Within r²SCAN-D4/SMD//B3LYP-D4, aqueous-phase Ge–H bond breaking by the OH⁻ ion in Ge(GeH3)3-H (a molecular model of germanium) (3 further explicit waters, etchant at 1 mol/L, direct path with no adduct) (remark: this method missed its lab check; rough, as its top isn't a saddle; ωB97M-V's barriers for Ge and SiGe are far above those from measured etch rates) is found to have a Gibbs energy of activation at 25 °C taken as the largest increase from the reactants or any preceding minimum of 126.8 kJ mol⁻¹ and a per-bond log10 TST rate (rate in s⁻¹) for 1 M etchant at T = 25 °C of -9.4.